Formula, Case, Functional, Remark, "Stable defect charge at E_F − E_V = 0, with E_V that of a-InGaZnO4 [e]", Stable charge state at the CBM of amorphous InGaZnO4 [e]
N-on-O substitutional defect near the amorphous SiO2/amorphous InGaZnO4 heterointerface, "in the amorphous InGaZnO4, 1.3 Å away from interface 1", HSE, one site in one model; shallow levels aren't counted; includes a wider rearrangement of the stack; a more oxidized form may be more stable, 5, -1